Calculated properties

G0W0 with spin-orbit coupling gives tetragonal Sc4HfSiO20As4 (I41/a, No. 88) a calculated bandgap energy of 6.91 eV.

DFT (r2SCAN) gives Cs4LiSnWO3F9 (R3m) a density ρ of 5.04 g/cm³ and an E_coh per atom of 4.55 eV atom⁻¹.

DFT (r2SCAN) predicts that orthorhombic lanthanum metaphosphate (C2221, No. 20) has a net magnetic moment μ of 0.00 μ_B/atom.

DFT (r2SCAN) predicts that La3YTi2O10 (Pm) has a heat of formation of -3.67 eV atom⁻¹.

DFT (r2SCAN) predicts that monoclinic IrMgO4(1 1 -1) (P21/c, No. 14) has a vacuum work function of 6.76 eV.

DFT (r2SCAN) predicts that CsCl-type NiHf(2 1 1) (no spin) has a surface energy γ of 1.85 J m⁻².

HSE06 with spin-orbit coupling predicts that SrBi2Se4 (Pnma) has an offset of the lowest direct bandgap above the fundamental bandgap (HSE06 hybrid functional with spin–orbit interaction) of 0.00 eV and a HSE06 energy gap without minus with spin-orbit interaction of 0.92 eV.

an optimally tuned hybrid (PBE-based) gives trigonal Bi2La4Te3 (P-3m1, No. 164) a SR exact-exchange weight from optimal tuning of 36.3 % and a Wannier spread Ω of the orbital used for tuning of 3.89 Å².

r2SCAN, against HSE06's band edges gives a silver atom occupying a strontium lattice site (Ag_Sr) in rhombohedral PtSr4O6 (R-3c, No. 167) a donor level below the CBM of 3.21 eV, a silver acceptor binding energy relative to the top of the valence band of 1.26 eV and a deepest defect transition level, from the nearer of the VBM and CBM of 1.26 eV.

DFT (r2SCAN) predicts that tetragonal Al2RuCo (P4/mmm, No. 123) has a largest site-resolved magnetic moment of 0.71 Bohr magnetons, a Js of 0.00 T, an abs((N_↑ − N_↓)/(N_↑ + N_↓)) at EF of 0.00 % and an energy of the lowest non-ferromagnetic order relative to the ferromagnetic state of -8 meV per magnetic atom.

DFT (r2SCAN) gives the (100) surface of K3ScF6 (Ia-3) a surface energy γ of 0.39 J m⁻².

DFT (r2SCAN) predicts that triclinic MgBi4O8 (P-1, No. 2) has a density ρ of 8.29 g/cm³, an energy above the lowest-energy combination of other phases of 89 meV per atom and an E_coh per atom of 3.96 eV atom⁻¹.

Slack's formula on r2SCAN's elastic constants predicts that triclinic Be7Cu16PbGe7SiTe32 (P1, No. 1) has a phonon thermal conductivity at T = 300 K (Slack model) of 0.9 W/(m K).

DFT (r2SCAN) predicts that Ti5S8 (C2/m) has a compression modulus of 74 GPa.

DFT (r2SCAN) predicts that orthorhombic Ru15Ti9Ge8 (Amm2, No. 38) has a compression modulus of 238 GPa.

DFT (r2SCAN) gives Be2SiO4 (I-42d) a compression modulus of 205 GPa. Experiment gives Be2SiO4 (phenakite, R-3) a bulk modulus of 201 GPa (high-pressure diffraction).

DFT (r2SCAN) predicts that a neutral oxygen vacancy (V_O) in orthorhombic Ru4Pb3O13 (Pmma, No. 51) has a change in net magnetic moment per vacancy of 0.00 Bohr magnetons.

DFT (r2SCAN) predicts that tetragonal Rh4Co3Ge (I4/mmm, No. 139) has a largest site-resolved magnetic moment of 2.30 Bohr magnetons, a Js of 1.03 T, an abs((N_↑ − N_↓)/(N_↑ + N_↓)) at EF of 57 % and an energy of the lowest non-ferromagnetic order relative to the ferromagnetic state of 64 meV per magnetic atom.

r2SCAN+U predicts that trigonal FeAcGe2O7 (P3121, No. 152) has a volume of 14.3 Å³ per atom.

DFT (r2SCAN) gives hexagonal InPt2Lu (P63/mmc, No. 194) a heat of formation of -1.06 eV atom⁻¹.

DFT (r2SCAN) gives Sn2(CN2)3 (R3c) a heat of formation of 0.16 eV atom⁻¹.

r2SCAN+rVV10 predicts that interstitial H in Be2SnSiP4 (I-4) (remark: may include the filling of a band) has a binding energy of a single interstitial H atom of -1.74 eV.

r2SCAN+U gives monoclinic VCuO4(1 1 0) (C2/c, No. 15) (on: cation) an E_ads(H2O) on a metal or metalloid ion of -0.55 eV.

a fit to the RPA's screening (on r2SCAN's bands) predicts that monoclinic PaYO4 (C2/m, No. 12) has a reciprocal screening length of 1.46 Å⁻¹.